{"compound": "RbYS2", "space_group": "P63/mmc", "method": "r²SCAN+rVV10", "calculated least direct gap [eV]": 3.35}
{"compound": "RbNa2Au3Te3", "space_group": "R-3c", "method": "DFT (r2SCAN)", "calculated least direct gap [eV]": 2.06}
{"compound": "NaFeO3", "space_group": "Fd-3m", "method": "r²SCAN+U", "calculated least direct gap [eV]": 0.90}
{"compound": "silver bismuth diselenide", "space_group": "P-3m1", "experiment": "AgBiSe2 (room-temperature phase, hexagonal, P-3m1): density 7.94 g/cm³ (298 K, X-ray)", "method": "HSEsol", "calculated least direct gap [eV]": 1.31, "density [g/cm³]": 8.12}
{"compound": "Sr2LuNbO6", "space_group": "I4mm", "method": "hybrid DFT (HSE06)", "calculated least direct gap [eV]": 4.50}
{"compound": "BiReO4(TeO3)", "space_group": "P21", "method": "hybrid DFT (HSE06)", "calculated least direct gap [eV]": 4.35}
{"compound": "PtSiS", "space_group": "P21/c", "method": "r²SCANh", "calculated least direct gap [eV]": 1.83, "density [g/cm³]": 8.59}
{"compound": "Ca2Mg(PO4)2·2H2O", "space_group": "P-1", "method": "r²SCAN+rVV10", "calculated least direct gap [eV]": 6.49}
{"compound": "NaZnP", "space_group": "F-43m", "method": "hybrid DFT (HSE06)", "calculated least direct gap [eV]": 1.42, "density [g/cm³]": 3.49, "energy above competing phases [meV/atom]": 169}
{"compound": "CsRbPaF7", "space_group": "Cmme", "method": "hybrid DFT (HSE06)", "calculated least direct gap [eV]": 6.57}
{"compound": "LiBaSb", "space_group": "Pnma", "method": "hybrid DFT (HSE06)", "calculated least direct gap [eV]": 1.05}
{"compound": "TlYTe2", "space_group": "P-3m1", "method": "hybrid DFT (HSE06)", "calculated least direct gap [eV]": 2.02}
{"compound": "Ba7O2(O2)5", "space_group": "I4mm", "method": "hybrid DFT (HSE06)", "calculated least direct gap [eV]": 2.33}
{"compound": "Mg2SiS4", "space_group": "Pna21", "system": "no spin", "method": "r²SCANh", "calculated least direct gap [eV]": 4.28, "density [g/cm³]": 2.17}
{"compound": "Ti2ON2", "space_group": "C2/c", "method": "hybrid DFT (HSE06)", "calculated least direct gap [eV]": 2.21, "density [g/cm³]": 4.54}
{"compound": "Na5V3O8", "space_group": "P1", "method": "r²SCAN+rVV10", "calculated least direct gap [eV]": 0.28}
{"compound": "kesterite Cu2ZnSiTe4", "experiment": "Cu2ZnSiTe4 (tetragonal, I-42m): band gap 1.47 eV", "method": "hybrid DFT (HSE06)", "calculated least direct gap [eV]": 1.48}
{"compound": "Cs2As3", "space_group": "Fmmm", "method": "hybrid DFT (HSE06)", "calculated least direct gap [eV]": 1.00}
{"compound": "Mn2WO6", "space_group": "P-31c", "method": "DFT (PBE)", "calculated least direct gap [eV]": 0.25}
{"compound": "ArTl2SiF6", "space_group": "I4/mmm", "method": "hybrid DFT (HSE06)", "calculated least direct gap [eV]": 5.93}
{"compound": "NiMnO(PO4)", "space_group": "C2/c", "method": "r²SCAN+U", "calculated least direct gap [eV]": 1.00}
{"compound": "CaPdF4", "space_group": "I4/mcm", "method": "hybrid DFT (HSE06)", "calculated least direct gap [eV]": 3.44}
{"compound": "Na2(N3)F", "space_group": "C2/m", "method": "hybrid DFT (HSE06)", "calculated least direct gap [eV]": 5.88}
{"compound": "BeAl2SiP4", "space_group": "Pc", "method": "hybrid DFT (HSE06)", "calculated least direct gap [eV]": 2.29}
{"compound": "CuGeTeO6", "space_group": "Pc", "method": "DFT (r2SCAN)", "calculated least direct gap [eV]": 0.33}
{"compound": "KCo2F6", "space_group": "Cm", "method": "r²SCAN+U", "calculated least direct gap [eV]": 0.46}
{"compound": "KHg4F5", "space_group": "I4/mmm", "method": "hybrid DFT (HSE06)", "calculated least direct gap [eV]": 2.79}
{"compound": "Li4BiS2Br3", "space_group": "R-3m", "method": "hybrid DFT (HSE06)", "calculated least direct gap [eV]": 2.66}
{"compound": "Li2PtO2", "space_group": "Immm", "method": "DFT (r2SCAN)", "calculated least direct gap [eV]": 2.47}
{"compound": "ScCrBr6", "space_group": "P-31c", "method": "hybrid DFT (HSE06)", "calculated least direct gap [eV]": 3.33}
{"compound": "HgMoO4", "space_group": "C2/c", "method": "hybrid DFT (HSE06)", "calculated least direct gap [eV]": 3.74}
{"compound": "K2Be(SO4)2", "space_group": "P-4", "method": "hybrid DFT (HSE06)", "calculated least direct gap [eV]": 7.05, "density [g/cm³]": 2.36, "energy above competing phases [meV/atom]": 32}